Calculated properties

Ir in place of one W atom 3.1 Å below the Si-terminated tetragonal WSi2(112) surface was studied in BEEF-vdW on rescaled rev-vdW-DF2 geometries (remark: the same calculation in rev-vdW-DF2 missed its lab check on pure metals), where its substitutional formation energy E_form (Ir supplied by solid iridium, W removed to solid tungsten) equals -0.16 eV and its E_seg (vs. equivalent site 5.1 Å deep, negative when this site is preferred) equals -0.27 eV.

Within rev-vdW-DF2, the Si-terminated ZrSi2(021) slab with Nb substituted at one Si site 5.6 Å below the surface (unit-cell axes c < a < b, Nb not retained on the lattice site) (remark: this method missed its lab check on pure metals) is found to have a substitutional formation energy E_form (Nb supplied by solid niobium, Si removed to solid silicon) of 1.72 eV.